{"formula": "La₂IrCl", "sg": "No. 166", "xc": "r2SCAN+rVV10", "electrons per atom (filled shells, La 5d)": 2.0, "band centre from the Fermi level (filled shells, La 5d) [eV]": -2.57, "electrons per atom (filled shells, La 4f)": 0.2, "band centre from the Fermi level (filled shells, La 4f) [eV]": -2.62, "electrons per atom (filled shells, Ir 5d)": 8.0, "band centre from the Fermi level (filled shells, Ir 5d) [eV]": -2.89}
{"formula": "Ba2CuAu4Ga3", "sg": "P-4m2", "xc": "DFT (r2SCAN)", "electrons per atom (filled shells, Ba 5p)": 6.0, "band centre from the Fermi level (filled shells, Ba 5p) [eV]": -13.58, "electrons per atom (filled shells, Cu 3d)": 9.8, "band centre from the Fermi level (filled shells, Cu 3d) [eV]": -2.35, "electrons per atom (filled shells, Au 5d)": 9.6, "band centre from the Fermi level (filled shells, Au 5d) [eV]": -4.90}
{"formula": "C8H24N7Ta", "sg": "C2/m", "xc": "r2SCAN+rVV10", "electrons per atom (filled shells, H 1s)": 0.7, "band centre from the valence band top (filled shells, H 1s) [eV]": -5.79}
{"formula": "Sr₂Ca₂MnFe₃O₁₂", "sg": "No. 6", "xc": "r2SCAN+U", "electrons per atom (filled shells, Mn 3d)": 4.8, "band centre from the Fermi level (filled shells, Mn 3d) [eV]": -4.04, "electrons per atom (filled shells, Fe 3d)": 5.6, "band centre from the Fermi level (filled shells, Fe 3d) [eV]": -6.00, "electrons per atom (filled shells, O 2p)": 5.1, "band centre from the Fermi level (filled shells, O 2p) [eV]": -2.60}
{"formula": "C₁₂H₁₅N₇O₂", "sg": "No. 11", "xc": "r2SCAN+rVV10", "electrons per atom (filled shells, N 2p)": 3.4, "band centre from the valence band top (filled shells, N 2p) [eV]": -4.88}
{"formula": "Zr4RhC2", "sg": "Cmcm", "xc": "DFT (r2SCAN)", "electrons per atom (filled shells, Zr 4d)": 2.8, "band centre from the Fermi level (filled shells, Zr 4d) [eV]": -2.35, "electrons per atom (filled shells, Rh 4d)": 8.3, "band centre from the Fermi level (filled shells, Rh 4d) [eV]": -2.96, "electrons per atom (filled shells, C 2p)": 3.3, "band centre from the Fermi level (filled shells, C 2p) [eV]": -2.82}
{"formula": "C₁₆H₁₄CdN₂O₆", "sg": "No. 15", "xc": "r2SCAN+rVV10", "electrons per atom (filled shells, C 2p)": 2.7, "band centre from the valence band top (filled shells, C 2p) [eV]": -4.93, "electrons per atom (filled shells, O 2p)": 4.9, "band centre from the valence band top (filled shells, O 2p) [eV]": -3.26}
{"formula": "BaAg₆Bi₂", "sg": "No. 123", "xc": "r2SCAN+rVV10", "electrons per atom (filled shells, Ba 5p)": 6.0, "band centre from the Fermi level (filled shells, Ba 5p) [eV]": -14.19, "electrons per atom (filled shells, Ag 4d)": 9.9, "band centre from the Fermi level (filled shells, Ag 4d) [eV]": -4.75, "electrons per atom (filled shells, Bi 6s)": 1.8, "band centre from the Fermi level (filled shells, Bi 6s) [eV]": -11.03}
{"formula": "V₂Si₂O₇", "sg": "No. 227", "xc": "r2SCAN+U", "electrons per atom (filled shells, V 3d)": 3.1, "band centre from the valence band top (filled shells, V 3d) [eV]": -2.14, "electrons per atom (filled shells, Si 3p)": 0.9, "band centre from the valence band top (filled shells, Si 3p) [eV]": -6.70, "electrons per atom (filled shells, O 2p)": 5.1, "band centre from the valence band top (filled shells, O 2p) [eV]": -4.48}
{"formula": "KSnI₂Br", "sg": "No. 11", "xc": "r2SCAN+rVV10", "electrons per atom (filled shells, K 3p)": 6.0, "band centre from the valence band top (filled shells, K 3p) [eV]": -13.54, "electrons per atom (filled shells, Sn 5s)": 1.9, "band centre from the valence band top (filled shells, Sn 5s) [eV]": -5.40, "electrons per atom (filled shells, Sn 5p)": 1.6, "electrons per atom (filled shells, I 5p)": 5.4}
{"formula": "MgNiFe₄O₈", "sg": "No. 12", "xc": "r2SCAN+U", "electrons per atom (filled shells, Ni 3d)": 8.2, "band centre from the valence band top (filled shells, Ni 3d) [eV]": -2.83, "electrons per atom (filled shells, Fe 3d)": 5.7, "band centre from the valence band top (filled shells, Fe 3d) [eV]": -6.01, "electrons per atom (filled shells, O 2p)": 5.2, "band centre from the valence band top (filled shells, O 2p) [eV]": -3.42}
{"formula": "Sr₂Pd₄AgGe₃", "sg": "No. 115", "xc": "DFT (r2SCAN)", "electrons per atom (filled shells, Ge 4p)": 3.1, "band centre from the Fermi level (filled shells, Ge 4p) [eV]": -2.98}
{"formula": "TaV₅Mo₄", "sg": "No. 123", "xc": "DFT (r2SCAN)", "electrons per atom (filled shells, Ta 5d)": 4.1, "band centre from the Fermi level (filled shells, Ta 5d) [eV]": -1.88, "electrons per atom (filled shells, V 3d)": 3.9, "band centre from the Fermi level (filled shells, V 3d) [eV]": -1.53, "electrons per atom (filled shells, Mo 4d)": 5.4, "band centre from the Fermi level (filled shells, Mo 4d) [eV]": -2.12}
{"formula": "uzonite (As₄S₅)", "xc": "r2SCAN+rVV10", "electrons per atom (filled shells, As 4s)": 1.8, "band centre from the valence band top (filled shells, As 4s) [eV]": -9.96, "electrons per atom (filled shells, As 4p)": 2.8, "electrons per atom (filled shells, S 3p)": 4.4, "band centre from the valence band top (filled shells, S 3p) [eV]": -2.45}
{"formula": "Fe2MnGe", "sg": "Fm-3m", "xc": "DFT (r2SCAN)", "electrons per atom (filled shells, Ge 4p)": 3.4, "band centre from the Fermi level (filled shells, Ge 4p) [eV]": -4.60}
{"formula": "CaCu3Sn4O12", "sg": "Im-3", "xc": "DFT (r2SCAN)", "electrons per atom (filled shells, O 2p)": 5.1, "band centre from the valence band top (filled shells, O 2p) [eV]": -3.19}